At the LDA level, ScAg₂Ga [P4/mmm] shows a density of states within about 0.2 eV of the Fermi energy of 0.487 states/eV per atom and a mean Fermi speed of 4.916 10⁵ m/s.